HSE03 run on La4PdNi (P4/mcc), (101) surface, 9.5 Å film finished: work function = 2.8 eV
PBEsol run on Ta₂Rh₃ (010) (Fdd2), 13.1 Å thick layer finished: work function = 4.6 eV